Calculated properties

optB88-vdW predicts that Au substituting for Hg in Pd5HgP in P4/mmm (1 in 4) (remark: doubtful: it includes the strain energy of another functional's geometry) has a substitution energy of 0.35 eV.
r2SCAN+rVV10 predicts that arsenopyrite-type FeAsSe(010) (film thickness 5.8 Å) has a surface energy σ of 1.37 J m-2.
PBEsol predicts that a Hg dopant on a Cd site (Hg(Cd)) in MgCdSi2P4 in No. 82 (substitution level 1/4) has a substitution energy of 0.41 eV.
HSE06 gives Ni2AgIn2(0001) in No. 164 (film thickness 10.4 Å) a work function Φ of 4.15 eV.
PET-MAD-S 1.6 (machine-learned potential) gives AuAg4 in No. 87 a min. optical phonon freq. at Γ (imag. as negative) of 81.03 cm-1.
r2SCAN predicts that Zn3Cd3SeSTe4 in No. 8 has an average electron effective mass of 0.11 mₑ.
r2SCAN+rVV10 gives a neutral Se vacancy (V(Se)) (site 4 of 4) in Ge8S3Se4Te in No. 6 (32 atoms/cell) a theoretical largest gap near E_F of 0.514 eV and a theoretical energy of the lowest unoccupied state relative to the highest occupied state of 0.514 eV.
PBEsol predicts that an Au dopant on a Ga site (Au(Ga)) in HfCuGaAl in No. 47 (substitution level 1/8) has a DOS near E_F (about ±0.4 eV) of 0.403 states/eV per atom.
PET-OMAD-S (machine-learned potential) gives Cd4Pt4SiGe3 in Pm (remark: doubtful: it relaxed to a cell whose proportions differ from the given one's by over 8%) a volume of 17.2 Å^3/atom.
PBEsol predicts that La4Ag2O in No. 139 has a DOS near E_F (about ±0.4 eV) of 0.901 states/eV per atom.
PBEsol predicts that Co3Si7 in No. 229 has an incompressibility of 187 GPa.
PBE0-1/3 predicts that a neutral O vacancy (Vac(O)) (next to 1 Ca and 5 Mg) in CaMg6VO8 in No. 123 (32 atoms/cell) (remark: doubtful) has a theoretical largest gap near E_F of 4.025 eV.
GFN1-xTB (tight binding) predicts that a neutral Se vacancy (next to 1 Ti and 2 Zr) in a sheet of ZrTi2Se6 (27-atom cell) has a theoretical largest gap near E_F of 0.312 eV and a theoretical energy of the lowest unoccupied state relative to the highest occupied state of 0.000 eV.
r2SCAN gives a Si dopant on an Al site (Si(Al)) (site 1 of 3) in Mg5Al9 in No. 166 (substitution level 1/36) a substitution energy of 0.36 eV.
PBEsol predicts that Ag3Cu2Al3(11-20) in No. 160 (film thickness 7.1 Å) has a surface energy σ of 1.20 J m-2.
r2SCAN gives a neutral W vacancy (V(W)) (next to 8 W) in TaW5Mo2 in No. 139 (32 atoms/cell) a DOS near E_F (about ±0.4 eV) of 0.485 states/eV per atom.